Simulation summary

Crystal; Space group; Case; Functional; Remark; Result
TiSi2; Fddd, orthorhombic; Al substitutional on Ti, axes labelled so that c > b > a; LAK + defect scattering theory; not checked against measurements; residual resistivity in the dilute limit (averaged over directions) 24.1 μΩ cm per at.%
nitrogen-on-oxygen substitutional defect in amorphous indium-gallium-zinc oxide (In:Ga:Zn molar ratio of 3:1:1); -; EF = EC, relative to ½N2 and ½O2, O site with In neighbors at 2.10, 2.18, 2.23 and 2.40 Å in the pristine host; DFT-r2SCAN; "a learned potential made the glass; not checked against measurements, and a related check on crystals missed; one site in one model"; "formation energy (charge +1) 5.92 eV; formation energy (charge -1) 4.11 eV"
Σ9(771)/(-5-57)[1-10] asymmetric tilt grain boundary of fcc rhodium; -; -; DFT-r2SCAN; -; radius of the largest interstitial hole, to the nearest nucleus 2.08 Å
surface of dried amorphous SiO2, with exposed Si atoms under strain and 1.4 free OH per square nanometre; -; F atom (bonded to Xe, and to Si of the surface) of intact adsorbed XeF2, 0.69 nm⁻² coverage; r2SCAN on r2SCAN+rVV10 geometries; "one small patch, and a learned potential made the glass; the surface is metastable, as it has a lower form; at best metastable, as a reacted form is lower"; Bader charge of F (ground state) -0.73 e
amorphous phase of In-Ga-Zn-O with 3:1:2 cation stoichiometry; -; "In atom (neighbours O at 2.10, 2.20, 2.23, 2.24 and 2.25 Å; H at 1.96 Å; nearest metal Zn at 3.08 Å; 1.96 Å from the defect) at an O vacancy holding one H (charge -1; as H on metal; the missing O was bonded to 3 In; nearest metals In at 1.5 Å, In at 2.2 Å, Ga at 2.5 Å, In at 2.7 Å and In at 3.5 Å)"; LAK on r2SCAN geometries; "such values missed their lab check, which had only other elements; a learned potential made the glass; it may ionize in a larger cell; metals trap two of the electrons, and in HSE06 such forms are almost never as stable as charge +1; includes a lasting rearrangement of the glass"; "quadrupole coupling C_Q of ¹¹⁵In -154 MHz; field-gradient asymmetry η 0.41"
free-standing (010) slab of monoclinic (P21/c) ZrO2 with 6 cation layers; -; uncapped, biaxial strain: -1.5%; r2SCAN+rVV10; not checked against measurements; "polar displacement of the cations relative to the anions in the film's middle (in-plane magnitude) 0.027 Å; polar displacement of the cations relative to the anions in the film's middle (out-of-plane magnitude) 0.000 Å"
amorphous phase of In-Ga-Zn-O with 5:1:3 cation stoichiometry; -; "Zn atom (bonded to 4 O; 2.39 Å from the defect) at interstitial H (charge +1; as a hydroxyl; nearest metals Zn at 2.4 Å, In at 2.7 Å, Ga at 2.8 Å, In at 2.8 Å and Zn at 3.0 Å)"; HSE06 on r2SCAN geometries; "such values missed their lab check; a learned potential made the glass"; quadrupole coupling C_Q of ⁶⁷Zn 19.2 MHz
hydroxylated α-Al2O3(0001), with 15.3 bridging OH per nm²; -; reaction O-H* + HfI4 → O-HfI3* + HI (first ligand exchange), 1.37 nm² cell; r2SCAN+rVV10; "not checked against measurements; a more strongly bound state lies off this path"; adsorption energy before reaction (negative if bound) -2.25 eV
GaN; P63mc; Cd on Ga's site at the prismatic stacking fault on (11-20), with a shift of 1/2[1-101], charge -1; HSE06 on r2SCAN geometries; not checked against measurements; segregation energy (on the site nearest the fault plane, negative if bound) -0.284 eV
low-density amorphous InGaZnO4 (4.75 g/cm³); -; "O atom (neighbours In at 2.09 Å (which has 4 O), In at 2.10 Å (5 O), In at 2.14 Å (5 O); 2.46 Å from the defect) at an O vacancy holding one H (charge +1; as H on metal; the missing O was bonded to 3 In; nearest metals In at 1.9 Å, In at 2.1 Å, In at 2.1 Å, Zn at 3.2 Å and Zn at 3.4 Å)"; DFT-r2SCAN; "not checked against measurements; a learned potential made the glass; without the cell's charged background, about 0.2 eV higher per unit of positive charge; with the core hole its sign may differ"; "initial-state O 1s binding-energy shift (relative to its element's mean in the defect-free film) 0.15 eV; initial-state O 1s binding-energy shift (relative to the same atom without the defect) 0.74 eV"
α-SnO; P4/nmm, tetragonal; In substitutional on Sn; r2SCAN+rVV10; -; Bader charge of the In atom (defect charge -1) 0.82 e
bare Cu(111); -; ordered monolayer of the phosphonic acid C6H7O3P (R-PO(OH)2 → RPO3H* + ½ H2, R = phenyl), 3.64 molecules per nm², 1 per cell; rev-vdW-DF2; this kind of calculation missed its lab check; monolayer thickness (from the uncoated surface's top atom to the molecules', not counting H) 6.5 Å
Cu2O(100) with 5.6 bridging OH per nm² (a model of copper's native oxide); -; "tricarbonyl(trimethylenemethane)ruthenium adsorbed on a full inhibitor layer of acetic acid (bound by AcOH + OH* → C2H3O2* + H2O; 5.6 per nm²), 1.43 nm² cell, gas at 10 Pa"; transition-state theory on rev-vdW-DF2//r2SCAN+rVV10; "not checked against measurements; with estimated vibrations"; log10 of the equilibrium fractional coverage by the intact molecule, ignoring reactions (250 °C) -10.9
a 2-atom Ir cluster on monolayer MoSe2; -; unreacted with the surface; HSE06+D3(BJ)//r2SCAN+rVV10; "the same calculation in r2SCAN+rVV10 missed its lab check; rests on an intact structure that is metastable against reacting with the surface; the flat form isn't level"; energy of the heaped or upright form less the flat-lying form 0.08 eV
a-TiO2 with a surface OH coverage of 4.1 per nm²; -; "bis(ethylcyclopentadienyl)ruthenium adsorbed on a full inhibitor layer of (dimethylamino)trimethylsilane (bound by SiMe3(NMe2) + H* → SiC3H9* + C2H7N; 3.4 per nm²), A = 1.46 nm² per cell"; transition-state theory on rev-vdW-DF2//r2SCAN+rVV10; "not checked against measurements; one patch of a glass that a learned potential made; with estimated vibrations"; "Arrhenius activation energy of molecular desorption (250 °C) 0.54 eV; log10 of the rate constant of molecular desorption in s⁻¹ (150 °C) 11.7; log10 of the rate constant of molecular desorption in s⁻¹ (250 °C) 13.0"
Cl transfer to the surface (SiH2Cl2* → SiH2Cl* + Cl*) on the Si-terminated NbSi2(10-12) slab with a preadsorbed I layer of 5.2 atoms nm⁻²; -; in-plane cell area 1.53 nm²; r2SCAN+rVV10//rev-vdW-DF2; "the same calculation in rev-vdW-DF2 missed its lab check on clean surfaces' barriers; the surface itself rearranges; it binds differently on the clean surface"; energy of the transition state less that on the clean surface, both relative to the gas 1.47 eV